Task: estimate the r2SCAN+rVV10 result for a gain peak (mostly the O-H stretch of OH bonded to Hf and Si) in the infrared difference spectrum (after less before, reacting groups only, field normal to the surface, 20 cm-1 line width) of the step O-H* + HfCl4 → O-HfCl3* + HCl on fully passivated Si(100)-2×1 with one OH on each dimer atom along one side of the row and one H on each along the other (in-plane cell area of 1.2 nm²) (remark: not checked against measurements; this method's intensities are noisy on Si and Ge, and weak ones by twofold or more; the product may have lower forms).
Answer: infrared intensity gained (per cell, as that of one line of the same height) 28 km/mol

Task: estimate the r2SCAN+rVV10 result for a gain peak (mostly the antisymmetric C-H stretch of CH3 bonded to Si) in the infrared difference spectrum (after less before, reacting groups only, field normal to the surface, 20 cm-1 line width) of the step O-H* + SiMe3(NMe2) → O-SiMe3* + HNMe2 on a-Al2O3 (7.2 OH/nm²) (in-plane cell area of 1.1 nm²) (remark: not checked against measurements; one small patch, and a learned potential made the glass; the product may have lower forms).
Answer: infrared intensity gained (per cell, as that of one line of the same height) 25 km/mol

Task: estimate the r2SCAN+rVV10 result for a gain peak (mostly the antisymmetric C-H stretch of CH3 bonded to Si) in the infrared difference spectrum (after less before, reacting groups only, field normal to the surface, 20 cm-1 line width) of the step O-H* + SiMe2(NMe2)2 → O-SiMe2(NMe2)* + HNMe2 on α-cristobalite SiO2(101) surface with 4.9 single silanol groups per nm² (in-plane cell area of 1.6 nm²) (remark: not checked against measurements; the product may have lower forms).
Answer: infrared intensity gained (per cell, as that of one line of the same height) 8.8 km/mol

Q: What does r2SCAN+rVV10 give for a gain peak (mostly the bend of NH bonded to two Si) in the infrared difference spectrum (after less before, reacting groups only, field normal to the surface, 20 cm-1 line width) of the step N-H* + Hf(NMe2)4 → N-Hf(NMe2)3* + HNMe2 on β-Si3N4(0001) with NH2 and NH coverages of 6.0 and 6.0 nm⁻² (in-plane cell area of 1.5 nm²) (remark: not checked against measurements; the product may have lower forms)?
A: The infrared intensity gained (per cell, as that of one line of the same height) is 32 km/mol.

Q: What does r2SCAN+rVV10 give for a gain peak (mostly the antisymmetric N-C stretch of CH3 bonded to N) in the infrared difference spectrum (after less before, reacting groups only, field normal to the surface, 20 cm-1 line width) of the step Ge-H* + Hf(NMe2)4 → Ge-Hf(NMe2)3* + HNMe2 on H-passivated Ge(100)-2×1 surface made up of H–Ge–Ge–H dimers (in-plane cell area of 1.3 nm²) (remark: not checked against measurements; this method's intensities are noisy on Si and Ge, and weak ones by twofold or more; the product may have lower forms)?
A: The infrared intensity gained (per cell, as that of one line of the same height) is 16 km/mol.

Q: What does r2SCAN+rVV10 give for a gain peak (mostly the N-H stretch of NH bonded to C and Hf) in the infrared difference spectrum (after less before, reacting groups only, field normal to the surface, 20 cm-1 line width) of the step OH* + aniline → NHPh* + H2O on hydroxylated (-111) surface of monoclinic HfO2 with 2.3 terminal OH/nm² and 2.3 bridging OH/nm² (in-plane cell area of 1.3 nm²) (remark: not checked against measurements; the product may have lower forms)?
A: The infrared intensity gained (per cell, as that of one line of the same height) is 1.4 km/mol.

Task: estimate the r2SCAN+rVV10 result for a gain peak (mostly the O-H stretch of weakly hydrogen-bonded OH bonded to Si) in the infrared difference spectrum (after less before, reacting groups only, field normal to the surface, 20 cm-1 line width) of the step O-H* + SiMe3(NMe2) → O-SiMe3* + HNMe2 on 4H-SiC(0001), with one OH on each top Si atom (1.0 nm² cell) (remark: not checked against measurements; an idealized termination; the product may have lower forms).
Answer: infrared intensity gained (per cell, as that of one line of the same height) 19 km/mol

Q: What does r2SCAN+rVV10 give for a gain peak (mostly the wag of CH2 bonded to C and S) in the infrared difference spectrum (after less before, reacting groups only, field normal to the surface, 20 cm-1 line width) of the step EtSH → SEt* + H* (EtSH dissociates at a bond to H) on bare cobalt (0001) substrate (in-plane cell area of 0.8 nm²) (remark: not checked against measurements; the product may have lower forms)?
A: The infrared intensity gained (per cell, as that of one line of the same height) is 9.5 km/mol.

Task: estimate the r2SCAN+rVV10 result for a gain peak (mostly the symmetric N-H stretch of weakly hydrogen-bonded NH2 bonded to Al; the lower in wavenumber of 2 such) in the infrared difference spectrum (after less before, reacting groups only, field normal to the surface, 20 cm-1 line width) of the step N-H* + MoO2Cl2 → N-MoO2Cl* + HCl on NH2/H-terminated AlN(10-10) (one NH2 on each surface Al, one H on each surface N) (in-plane cell area of 0.9 nm²) (remark: not checked against measurements; the product may have lower forms).
Answer: infrared intensity gained (per cell, as that of one line of the same height) 4.1 km/mol

Q: What does r2SCAN+rVV10 give for a gain peak (mostly the antisymmetric C-H stretch of CH3 bonded to C) in the infrared difference spectrum (after less before, reacting groups only, field normal to the surface, 20 cm-1 line width) of the step EtSH → SEt* + H* (EtSH dissociates at a bond to H) on bare molybdenum (110) substrate (in-plane cell area of 1.1 nm²) (remark: not checked against measurements; the product may have lower forms)?
A: The infrared intensity gained (per cell, as that of one line of the same height) is 2.9 km/mol.